DFT results

Compound & Space group & Theory & Theoretical widest gap near the Fermi level [eV] & Theoretical gap between filled and empty levels [eV] \\
\hline
monoclinic Rb$_2$CaZn$_2$S$_4$ & C2/m, no. 12 & hybrid DFT (HSE06) & 3.444 & 3.444 \\